Calculated properties

monoclinic As4 Co3 Ni3 P2 in Cm, neutral Ni-on-As antisite (Ni(As)) (site 3 of 4), pure-element reservoirs, 24-atom supercell by DFT (PBEsol) -> formation energy E_f 1.67 eV
orthorhombic ordered NbAs0.25P0.75 in Pmm2, neutral Nb vacancy defect (Vac(Nb)) (site 1 of 4), pure-element reservoirs, 32-atom supercell by r2SCAN meta-GGA -> formation energy E_f 4.79 eV
Sr3GaP3 in Cmce, neutral Sr vacancy (8-fold site), 28-atom cell, from the pure elements by DFT (PBEsol) -> formation energy E_f 4.43 eV
rhombohedral C1 Hf2 N1 in R-3m, neutral C vacancy defect (Vac(C)), pure-element reservoirs, 28-atom supercell by r2SCAN meta-GGA -> formation energy E_f 2.57 eV
rhombohedral C2 Si1 Ti1 in R3m, neutral Ti self-interstitial (Ti(i)), pure-element reservoirs, 28-atom supercell by DFT (PBEsol) (remark: doubtful: it includes the strain energy of another functional's geometry) -> formation energy E_f 0.95 eV
trigonal C2 Ge1 Si2 Sn1 in P3m1, neutral Si vacancy defect (Vac(Si)) (next to 4 Ge), pure-element reservoirs, 36-atom supercell by DFT-LDA (remark: doubtful: it includes the strain energy of another functional's geometry) -> formation energy E_f -0.77 eV
Al8 S3 Se1 Te4, neutral Al vacancy defect (Vac(Al)) (site 3 of 4) in a sheet, pure-element reservoirs, 32-atom supercell by MS2 (remark: doubtful: it includes the strain energy of another functional's geometry) -> formation energy E_f 1.60 eV
trigonal Cu2 Ga1 In1 O4 in P-3m1, neutral O vacancy defect (Vac(O)) (next to 1 Cu and 3 Ga), pure-element reservoirs, 32-atom supercell by revPBE+D3 (remark: doubtful: it includes the strain energy of another functional's geometry) -> formation energy E_f 3.92 eV
AlN (aluminum nitride), neutral N self-interstitial (N(i)), 48-atom simulation cell, N-rich chemical potentials by r2SCAN meta-GGA -> formation energy E_f 4.93 eV
rhombohedral Ag1 Cu1 Ni4 Sn2 in R-3m, neutral Cu vacancy defect (Vac(Cu)), pure-element reservoirs, 32-atom supercell by DFT (PBEsol) -> formation energy E_f 1.11 eV
monoclinic ordered Sn0.1Si0.9 in Cm, neutral Si vacancy defect (Vac(Si)) (site 6 of 9), 30-atom simulation cell, Si-rich chemical potentials by r2SCAN meta-GGA -> formation energy E_f 3.72 eV
orthorhombic C4 Mo1 Ta2 W1 in Amm2, neutral C vacancy defect (Vac(C)) (next to 2 Mo, 3 Ta and 1 W), pure-element reservoirs, 24-atom supercell by MACE-MPA-0 (machine-learned potential) -> formation energy E_f 1.36 eV
rhombohedral Al2 Ga1 O6 Sc1 in R3, neutral Ga-on-Al antisite (Ga(Al)) (site 1 of 2), pure-element reservoirs, 40-atom supercell by SevenNet-l3i5 (machine-learned potential) -> formation energy E_f 3.04 eV
trigonal Cd5 S3 Se3 Zn1 in P3m1, neutral Li interstitial (Li(i)), pure-element reservoirs, 48-atom supercell by PBE+D3(BJ) (remark: doubtful: it includes the strain energy of another functional's geometry) -> formation energy E_f -0.39 eV
η2-AlCu, neutral Cu-on-Al antisite (Cu(Al)) (next to 5 Al and 6 Cu), 30-atom simulation cell, Al-rich chemical potentials by DFT (PBE) -> formation energy E_f 0.84 eV
Cu (copper), neutral O interstitial (O(i)), pure-element reservoirs, 27-atom supercell by DFT (PBE) -> formation energy E_f 0.28 eV